1. hexagonal CoAg (P-6m2, #187), (11-20) surface plane, d_slab = 8.1 Å: EAM (force field) surface energy 1.25 J/m2
2. monoclinic Ga3AlN4 (C2/m, #12), (010) surface plane, d_slab = 7.5 Å: HSE06 (remark: doubtful: the step to a band edge, which was taken from another method's bands, may not hold here) ionization potential 5.16 eV